{"compound": "third intermediate in the aqueous cleavage of the Si-Si bond of Si(OH)3-SiH2OH (a cluster model of silicon) by water", "system": "3 further explicit waters, in pure water, associative path; at this point: with the bond broken and a new group on the center", "method": "B3LYP-D4/C-PCM", "silicon–silicon separation along the bond to the leaving group [Å]": 3.967}
{"compound": "gas-phase ion-pair formation e⁻ + Al(MeCp)Me → AlMe⁺ + MeCp⁻ + e⁻", "method": "PBE0-D3(BJ)//ωB97X-D3(BJ)", "remark": "not checked against measurements", "reaction threshold energy from thermochemistry at 0 K [eV]": 8.17}
{"compound": "gaseous SiH2(CO)", "system": "name: carbonyldihydridosilicon", "method": "binary-encounter-Bethe (BEB) theory on Hartree-Fock orbitals with an ωB97M-V threshold", "remark": "not checked against measurements", "Maxwell-averaged electron ionisation rate coefficient ⟨σv⟩ at Te = 2 eV [m³/s]": 3.7e-16, "Maxwell-averaged electron ionisation rate coefficient ⟨σv⟩ at Te = 3 eV [m³/s]": 2.4e-15, "Maxwell-averaged electron ionisation rate coefficient ⟨σv⟩ at Te = 5 eV [m³/s]": 1.2e-14, "Maxwell-averaged electron ionisation rate coefficient ⟨σv⟩ at Te = 10 eV [m³/s]": 5.5e-14}
{"compound": "aqueous cleavage of the Ge-Ge bond of Ge(OH)2-Ge on an edge of a ten-atom cage cut from germanium and capped with H, as on a (100) face (a cluster model of germanium) by HF", "system": "3 extra explicit H2O, [etchant] = 1 M, associative pathway", "method": "r²SCAN-D4/SMD//B3LYP-D4", "remark": "this method missed its lab check; the change with temperature is unreliable; ωB97M-V's barriers for Ge and SiGe are far above those from measured etch rates", "log10 of the Eyring rate constant per bond (s⁻¹) at 80 °C and 1 M etchant": -5.3}
{"compound": "substitutional Al on the Hf site with a paired O vacancy at the 180° domain boundary on the (010) plane in polar Pca2₁ HfO2", "system": "tetragonal order retained and polar layers in registry across the DW, defect charge +1, sites (0, 0, 0) and (0.25, -0.25, 0.25) of the nonpolar reference cell, O site coordination 3, 1 pair/53 Å² of DW, DW propagation by intra-tetrahedral O displacement", "method": "r²SCAN on r²SCAN+rVV10 geometries", "remark": "not checked against measurements; the defect partly reverses its neighbours; the wall slides freely from some places; only estimated from the clean wall's barrier; uncorrected for its images' field, which can attract the wall", "overall DW propagation barrier across the defect site (easier direction) [eV]": 0.683, "highest overall energy barrier for domain-wall motion past the defect in the harder direction [eV]": 1.332}
{"compound": "step in which adsorbed CoCl2 and adsorbed H react to give adsorbed CoCl and adsorbed HCl on Co(0001)", "method": "rev-vdW-DF2", "remark": "this method puts whole depositions too far uphill", "reaction energy for separately adsorbed reactants and products [eV]": 1.87}
{"compound": "surface dissociation step CH3NCHC* + * → CH2NCHC* + H* on Co/Si-terminated CoSi(100)", "method": "rev-vdW-DF2", "remark": "not checked against measurements", "reaction energy for separately adsorbed reactants and products [eV]": 0.89}
{"compound": "wurtzite gallium mononitride", "space_group": "P63mc", "system": "Y_Ga, charge-neutral", "method": "PBEsol", "remark": "from a small supercell, whose images affect the defect strongly", "Y self-force constant along the softest principal axis [eV/Å²]": 17.7, "intermediate principal value of the onsite force-constant tensor Φii of the yttrium atom [eV/Å²]": 21.0, "on-site IFC of Y (stiffest axis) [eV/Å²]": 21.0}
{"compound": "P21/c Hf0.5Zr0.5O2 with 6.25% of the cations replaced by Si", "system": "in-plane lattice fixed to the polar phase's (001) plane at +2% biaxial strain, most stable orientation of this phase, one Hf15Zr15Si2O64 special quasirandom structure", "method": "r²SCAN+rVV10", "effective coordination number (ECN) of Si": 4.4, "mean bond length around Si [Å]": 1.720, "effective coordination number (ECN) of Hf": 6.4, "mean bond length around Hf [Å]": 2.119, "effective coordination number (ECN) of Zr": 6.4, "mean bond length around Zr [Å]": 2.132}
{"compound": "wurtzite GaN with 8.33% Li and 16.7% Si on the cation sublattice", "system": "no applied stress, one SQS realization with cell contents Ga36Si8Li4N48", "method": "HSE06", "remark": "not checked against measurements", "a-axis lattice parameter [Å]": 3.143, "unit-cell edge c [Å]": 5.108}
{"compound": "the gas-phase dissociative electron attachment e⁻ + MoCl2Br2 → MoCl2Br⁻ + Br", "method": "CCSD(T)//ωB97X-D3(BJ)", "remark": "not checked against measurements; some of this molecule's thresholds have a large triples correction", "reaction threshold energy from thermochemistry at 0 K [eV]": 0.19}
{"compound": "clean Si(001)-(2×1) surface", "system": "reaction NH3(g) → NH2* + H* (dissociative adsorption) at neighbouring atoms of two dimers in one row (bare Si and bare Si), cell cross-section 2.36 nm² parallel to the surface", "method": "rev-vdW-DF2//r²SCAN+rVV10", "remark": "r2SCAN+rVV10 missed its lab check on barriers; the path was followed in a higher electronic state", "transition-state energy relative to the adsorbed state [eV]": 0.98, "apparent activation energy (TS relative to the separated reactants) [eV]": -0.50, "reverse activation barrier Ea(rev) [eV]": 1.26}